Calculated properties

* amorphous HfO2 with 6.7 OH per 100 Å² of surface, trimethylindium adsorbed on a full inhibitor layer of aniline (bound by aniline + OH* → C6H6N* + H2O; 4.2 per nm²), less one molecule per cell,, A = 1.19 nm² per cell: transition-state theory on rev-vdW-DF2//r2SCAN+rVV10 (remark: not checked against measurements; one patch of a glass that a learned potential made; with estimated vibrations) Arrhenius activation energy of molecular desorption (250 °C) 0.51 eV, log10 of the rate constant of molecular desorption in s⁻¹ (150 °C) 10.2, log10 of the rate constant of molecular desorption in s⁻¹ (250 °C) 11.4, log10 of the rate constant of molecular desorption in s⁻¹ (350 °C) 12.2